| Compound | Case | Functional | Remark | Result |
|---|---|---|---|---|
| Cu_2 cluster on the clean MgO(100) surface | putative global minimum, unreacted with the surface | r2SCAN+rVV10 | this method missed its lab check | binding energy per atom against isolated adatoms (positive if bound) 0.67 eV; energy to detach one atom as an isolated adatom 1.34 eV; energy per atom relative to the bulk metal 2.10 eV; binding energy per atom against free atoms (positive if bound) 2.03 eV |
| homogeneous gas reaction in which TiCl4 and SiH(CH3)3 swap ligands to yield TiHCl3 and SiCl(CH3)3 | - | transition-state theory with Eckart tunneling on PBE0-D3(BJ)//ωB97X-D3(BJ) | not checked against measurements | log10 of the rate constant in cm³ molecule⁻¹ s⁻¹ (100 °C, high-pressure limit) -26.8; log10 of the rate constant in cm³ molecule⁻¹ s⁻¹ (200 °C, high-pressure limit) -24.1; log10 of the rate constant in cm³ molecule⁻¹ s⁻¹ (300 °C, high-pressure limit) -22.4; log10 of the rate constant in cm³ molecule⁻¹ s⁻¹ (400 °C, high-pressure limit) -21.1 |